Computed values

According to PBEsol0, wurtzite InSb [P63mc] (-1.6% biaxial strain in the (0001) plane) has a theoretical band gap of 0.6 eV. In the lab, unstrained InSb (zincblende, F-43m) shows a band gap of 0.18 eV (298 K).

At the PBE level, ordered Si0.5Ge0.5 [Pmma] (-3% biaxial strain in the (010) plane, other dimensions held) shows a lowest optical phonon at the zone centre (negative if imaginary) of 90.50 cm⁻¹.